DFT results

Task: estimate the r2SCAN+rVV10 result for a surface N atom (bonded to 5 Ti, and to C of the adsorbate; level with the adsorbate-free surface's top heavy atom) beside intact adsorbed CF2 on bare TiN(100) (coverage 0.86 per nm²).
Answer: shortest N-Ti bond distance 2.19 Å, d_max(N–Ti) 2.29 Å and interatomic distance of the N-C bond (substrate to adsorbate) 1.38 Å